First-principles data

rev-vdW-DF2 run on SiH2I at Si-terminated WSi2(112) (tetragonal polymorph) precovered by 9.6 CO per nm², A = 1.24 nm² (remark: the surface itself rearranges; the layer rearranges into a lower form than its reference; an adsorbed state may be short-lived; the layer has a lower arrangement that the search missed; the search may have missed a lower arrangement of the layer; may include a further rebuilding of the surface; the layer is metastable) finished: shortest adsorbate-surface Si-Si bond length = 2.36 angstrom, length of the Si–H bond in the adsorbed state = 1.49 angstrom, length of the Si–I bond in the adsorbed state = 2.46 angstrom
rev-vdW-DF2 run on SiH2I* on Si-terminated C54-TiSi2(111) with 4.4 preadsorbed CH3CH(CH3)O* per nm², A = 1.36 nm² (remark: the surface itself rearranges; the layer rearranges into a higher form than its reference, and a lower one may exist; the layer has a lower arrangement that the search missed; the search may have missed a lower arrangement of the layer) finished: shortest adsorbate-surface Si-Si bond length = 2.31 angstrom, smallest bond length between Si of the adsorbate and Ti of the surface = 2.76 angstrom, smallest bond length between H of the adsorbate and Ti of the surface = 1.98 angstrom, r_max(Si–H), adsorbate-internal bonds = 1.57 angstrom, length of the Si–I bond in the adsorbed state = 2.55 angstrom